Simulation summary

compound & symmetry & method & remark & result \\
\hline
WSeTe & P3m1 & HSE & - & mean density of states in a window of roughly ±0.2 eV centred on E$_{F}$ 0.232 states/eV per atom \\
A15 Nb & - & r2SCAN+SOC & - & mean density of states in a window of roughly ±0.2 eV centred on E$_{F}$ 1.358 states/eV per atom \\
ScHf$_{2}$As & Cmcm & HSE & - & mean density of states in a window of roughly ±0.2 eV centred on E$_{F}$ 0.652 states/eV per atom \\
AuGeBi & P3m1 & GGA-PBEsol & - & mean density of states in a window of roughly ±0.2 eV centred on E$_{F}$ 0.432 states/eV per atom; mean Fermi speed 8.532 10⁵ m/s \\
GaPbBi2 & Fm-3m & LAK & doubtful & mean density of states in a window of roughly ±0.2 eV centred on E$_{F}$ 0.692 states/eV per atom; mean Fermi speed 9.089 10⁵ m/s \\
InAl$_{2}$N$_{2}$Sb & P3m1 & MS1 & - & mean density of states in a window of roughly ±0.2 eV centred on E$_{F}$ 0.194 states/eV per atom \\
Lu$_{4}$ZrAg$_{5}$ & P4/mmm & GGA-PBEsol & - & mean density of states in a window of roughly ±0.2 eV centred on E$_{F}$ 0.775 states/eV per atom; Hill shear modulus 30.65 GPa; Hill-averaged Young's modulus 82.53 GPa; elastic tensor component C$_{11}$ 112.2 GPa; elastic tensor component C$_{12}$ 78.85 GPa; elastic tensor component C$_{13}$ 77.65 GPa \\
SrCo4P3 & P4/mmm & optB86b-vdW & - & mean density of states in a window of roughly ±0.2 eV centred on E$_{F}$ 0.466 states/eV per atom \\